First-principles data

formula & space group & system & theory & MLIP transition-state energy for N2 dissociation on MLIP-relaxed structures [eV] & machine learning force field (MLFF) energy of nondissociative N2 adsorption at MLFF-relaxed geometries [eV] & MLIP energy of adjacent coadsorbed N2 fragments (MLIP-relaxed structures) [eV] \\
\hline
ThRu6P4(20-21) surface & P-6m2, #187 & - & PET-MAD & 0.20 & -1.14 & -1.86 \\
NaTc3Rh3P4(10-11) surface & P-6m2, #187 & - & PET-MAD & 0.19 & -1.18 & -1.56 \\
Dy2Ni2Sn & Immm & (112) surface & PET-MAD & 0.07 & -1.14 & -1.03 \\
TiRuP(11-21) surface & P-62m, #189 & - & PET-MAD & 0.13 & -0.59 & -1.53 \\
LaRh2Si2(001) surface & I4/mmm, #139 & - & PET-MAD & -0.20 & -1.06 & -3.51 \\
NbRuAs(210) surface & Pnma, #62 & - & PET-MAD & 0.84 & -0.75 & -0.40 \\
orthorhombic MoRuP(210) surface & - & - & PET-MAD & 1.74 & -0.63 & 0.90 \\
La2Ir2Ga & Cmce & (010) surface & PET-MAD & 0.49 & -0.91 & -1.17 \\
Mo4TcP5(001) surface & Amm2, #38 & - & PET-MAD & 1.52 & -0.85 & 0.30 \\
CaRu3Rh3P4(10-11) surface & P-6m2, #187 & - & PET-MAD & 1.93 & -1.51 & 0.72 \\
ZrCoGe(101) surface & Pnma, #62 & - & PET-MAD & 1.02 & -0.90 & 0.48 \\
Co5Ir3P4(001) surface & P-42m, #111 & - & PET-MAD & 2.11 & -0.80 & -0.15 \\